tetragonal La2CoO4 [I4/mmm], (110) in-plane biaxial strain of +2%, no out-of-plane cell relaxation by MACE-MPA-0 (machine-learned potential) → energy relative to the unstrained cell 10.42 meV/atom, mean in-plane stress, positive in tension 5.808 GPa
Sr2TiNbO6 [P4/mmm] by MACE-MPA-0 (machine-learned potential) → lowest optical phonon at the zone centre (negative if imaginary) 72.74 cm⁻¹
fcc Ag by DFT (PBEsol) → elastic constant C44 53.55 GPa, Poisson's ratio (Hill average) 0.366, longitudinal speed of sound in a polycrystal 3.929 km/s, transverse speed of sound in a polycrystal 1.808 km/s, elastic Debye temperature 237.5 K [lab value: C44 = 45.3 GPa (single crystal, 298 K), Poisson's ratio = 0.38 (298 K), longitudinal speed of sound = 3600 m/s (typical value), transverse speed of sound = 1600 m/s, or 1.6 km/s, Debye temperature = 225 K (fcc)]
NbZrO4 [P-4m2] by r2SCAN meta-GGA → computed band gap 0.00 eV